Simulation summary

Pt2Co3Mn3 in P-4m2, no. 115 was studied in PET-OMat-S (machine-learned potential), where its lowest optical phonon frequency at Γ (imaginary shown as negative) equals 88.79 cm⁻¹. SnGeSb4Te8 in Cm was studied in PBE+D3(BJ), where its unit cell dimension a equals 27.40 angstrom, its unit-cell edge length b equals 4.284 angstrom, its c equals 7.427 angstrom, its mass per unit volume equals 6.501 g/cm3, its average distance from each atom to its closest neighbor equals 2.983 angstrom and its conventional unit-cell parameter β equals 95.24 °.